Relaxed structures from a DFT study of a regular Hf-O bond near the interface of amorphous HfO2 on amorphous SiO2 (model 2)

They can include metastable forms and reference structures, such as a clean host or a free molecule. Learned potentials proposed many of the starting structures, and made any amorphous part.

A reaction's end (H2Hf40O151Si35), relaxed in HSE06:
228
Lattice="11 0 0 0 11 0 0 0 24.807" pbc="T T T"
Hf 7.731 1.772 0.286
O 4.963 9.384 0.426
O 2.433 9.892 0.419
O 7.248 8.031 0.48
Hf 1.412 0.733 0.644
O 0.728 7.69 0.689
O 8.73 3.327 1.025
Hf 6.641 4.497 1.104
O 5.327 6.157 1.158
Hf 8.609 9.284 1.269
O 4.529 3.839 1.417
Hf 10.538 4.209 1.45
Hf 4.52 1.863 1.595
O 0.302 2.214 1.599
Hf 3.363 5.548 1.605
O 8.223 0.236 1.696
Hf 5.403 8.032 1.819
O 3.375 7.758 1.931
O 6.523 2.297 1.958
O 1.552 4.501 2.123
Hf 1.558 8.708 2.129
O 0.659 10.664 2.197
O 9.875 8.546 2.489
O 2.748 1.249 2.559
O 7.372 5.24 2.7
O 6.817 9.24 2.819
O 5.115 0.348 2.896
O 10.249 5.509 2.954
Hf 7.068 0.381 3.343
Hf 0.658 1.389 3.5
O 1.141 7.269 3.549
O 3.245 5.676 3.64
O 5.403 7.223 3.893
Hf 1.244 5.186 3.98
Hf 10.105 7.325 4.008
O 2.282 9.664 4.132
Hf 3.611 0.216 4.295
O 10.98 3.195 4.296
Hf 7.172 5.544 4.578
O 7.527 1.797 4.67
O 10.199 0.761 4.758
O 8.231 7.316 4.785
O 7.893 10.159 4.884
O 1.971 1.349 5.011
O 5.485 4.461 5.014
Hf 6.462 8.626 4.983
O 4.44 1.918 5.055
O 4.97 10.01 5.227
O 10.716 8.907 5.251
O 8.083 4.07 5.433
Hf 4.23 6.039 5.386
O 10.96 5.99 5.443
Hf 9.433 2.59 5.614
O 2.396 4.547 5.605
Hf 1.651 9.003 5.928
Hf 6.159 2.694 5.952
O 6.234 6.727 6.122
Hf 9.458 10.37 6.119
Hf 2.885 2.756 6.196
O 3.011 7.516 6.172
O 2.833 10.447 6.814
O 6.034 0.937 7.045
O 6.402 8.995 7.012
O 8.892 1.09 7.068
O 4.509 3.155 7.243
O 10.064 3.759 7.154
Hf 0.04 5.561 7.34
O 0.338 10.191 7.437
Hf 4.882 10.278 7.509
O 4.331 5.709 7.586
O 9.005 8.924 7.568
O 7.106 3.292 7.749
Hf 7.469 7.397 7.746
O 0.95 7.549 7.721
O 1.815 2.201 7.763
O 9.263 6.315 7.891
O 1.809 5.05 8.201
Hf 2.934 6.876 8.285
Hf 1.727 0.262 8.609
Hf 7.284 1.286 8.72
O 6.895 5.597 8.75
O 3.943 8.643 8.723
Hf 5.269 4.182 8.8
Hf 8.669 4.34 8.814
Hf 10.584 8.711 8.79
O 3.625 0.541 9.05
O 6.064 10.626 9.131
O 10.672 4.645 9.432
Hf 1.436 3.46 9.466
O 7.172 8.12 9.522
O 8.821 2.47 9.636
O 5.839 2.398 9.703
O 0.554 1.559 9.772
O 1.634 9.528 9.924
O 3.443 3.512 9.957
O 8.042 0.18 10.347
O 2.885 6.777 10.337
O 10.23 10.054 10.252
O 10.681 7.478 10.427
O 5.125 5.362 10.489
O 8.595 5.443 10.564
Hf 9.822 1.033 10.843
Hf 4.419 1.371 10.787
Hf 3.477 8.733 10.758
Hf 6.555 9.662 10.829
Hf 6.762 6.506 10.858
O 1.392 4.553 11.24
O 5.299 7.988 11.233
O 4.572 10.354 11.217
Hf 10.518 5.597 11.318
Hf 3.403 5.05 11.577
O 2.709 1.647 11.807
O 10.236 3.092 11.845
Hf 0.249 9.04 11.791
O 7.843 8.092 11.866
O 5.966 1.245 12.082
O 0.449 0.289 12.231
H 0.122 3.105 12.243
O 8.687 1.493 12.65
O 2.177 9 12.601
O 4.695 3.982 12.748
O 6.7 5.754 12.738
O 0.355 6.997 12.765
Si 1.697 1.094 12.928
O 9.207 4.95 12.937
O 7.312 10.243 12.856
Si 7.174 0.917 13.035
H 8.337 5.418 12.96
Si 8.969 3.223 13.099
O 9.8 9.327 13.081
O 7.331 3.317 13.153
O 2.813 6.094 13.191
Si 8.268 8.905 13.176
Si 6.104 4.405 13.39
O 1.161 2.317 13.843
Si 1.356 6.228 13.832
O 0.638 4.779 13.888
O 2.506 0.159 13.973
Si 2.375 9.577 14.143
O 9.769 3.019 14.503
O 6.895 1.079 14.601
O 7.899 8.184 14.555
Si 0.327 3.418 14.676
O 3.703 8.917 14.731
O 6.04 4.529 15.008
O 1.104 9.309 15.129
O 1.347 6.816 15.355
O 8.301 5.789 15.657
O 5.912 9.898 15.744
Si 8.481 7.4 15.844
Si 6.104 0.483 15.851
O 4.628 1.141 16.025
O 10.011 7.832 15.989
Si 4.635 8.953 16.034
Si 0.595 8.069 16.067
O 0.712 3.678 16.196
Si 7.123 4.779 16.173
O 5.16 7.471 16.327
O 7.7 3.392 16.76
O 6.963 0.885 17.16
O 2.703 2.433 17.183
O 7.621 7.787 17.168
O 3.816 9.477 17.318
Si 4.155 1.823 17.422
O 6.393 5.479 17.431
Si 6.196 7.062 17.502
Si 1.387 3.251 17.577
O 0.902 8.298 17.643
Si 6.91 2.395 17.754
O 5.341 2.839 17.849
O 0.241 2.442 18.399
O 1.863 4.471 18.541
O 4.031 0.745 18.615
Si 3.612 10.207 18.745
O 5.586 7.447 18.908
Si 0.822 9.077 19.077
O 7.58 2.357 19.194
O 2.078 10.07 19.158
O 10.536 10.051 19.238
O 9.658 4.269 19.591
Si 10.629 2.97 19.805
O 4.51 9.579 19.916
O 8.168 10.909 20.148
Si 2.051 4.4 20.158
Si 5.213 8.189 20.27
Si 8.174 1.494 20.405
O 0.821 8.09 20.36
O 9.755 1.853 20.547
O 7.868 6.186 20.493
O 9.034 8.454 20.482
Si 9.471 9.989 20.453
O 3.513 3.858 20.555
O 0.904 3.386 20.719
Si 9.085 5.164 20.818
O 1.856 5.833 20.815
O 6.55 8.475 21.101
O 4.284 7.228 21.156
Si 7.909 7.632 21.246
O 10.296 6.08 21.296
Si 0.711 6.824 21.358
O 5.954 4.14 21.608
O 7.319 1.91 21.704
Si 4.385 3.94 21.909
O 10.057 10.355 21.908
O 8.557 4.192 22
Si 7.192 3.402 22.34
O 4.244 2.456 22.6
Si 4.313 6.847 22.729
O 3.933 5.245 22.773
O 8.235 7.491 22.827
O 0.919 7.128 22.92
O 3.903 10.729 23.182
O 5.791 6.945 23.336
Si 9.978 10.829 23.445
O 3.495 8.067 23.456
Si 4.256 1.24 23.645
O 8.823 0.921 23.732
O 0.389 0.499 23.84
O 6.889 3.248 23.922
Si 7.247 6.991 24.007
Si 3.699 9.47 24.256
Si 0.957 6.503 24.429
O 9.623 9.618 24.466
O 7.667 5.603 24.63
O 5.54 1.192 24.666
O 10.878 5.305 24.688
O 2.412 5.876 24.746
O 3.138 1.659 24.788
